Computed values

crystal; space group; functional; convex hull distance ΔE_hull [meV per atom]; cohesive energy (E_coh) [eV/atom]; ρ_calc [g/cm^3]; formation enthalpy with spin-orbit coupling [eV/atom]
orthorhombic Sn2In2CuAgS8; Imm2, orthorhombic; DFT-r2SCAN; 9; 3.55; 4.88; -0.566